Computed values

compound  symmetry  method  minimum optical phonon frequency ω_min at the Γ point (imaginary modes negative) [cm^-1]
Pb2SnZrO6  P4/mmm  DFT-PBEsol  -119.7